Simulation summary

melt-quenched amorphous Hf0.95Al0.05O1.587N0.258 / r2SCAN with HSE06's shift (remark: a learned potential made the glass) / calculated Tauc band gap 4.33 eV / RI at 633 nm 2.206
melt-quenched amorphous 78.1Al2O3-12.4La2O3-9.5HfO2 (mol%) / r2SCAN+rVV10 (remark: a learned potential made the glass) / ρ 4.090 g/cm3 / modulus of elasticity 137 GPa / ⟨CN_cation⟩ 4.95 / bond length (mean) 1.959 Å / energy of formation -3.34 eV/atom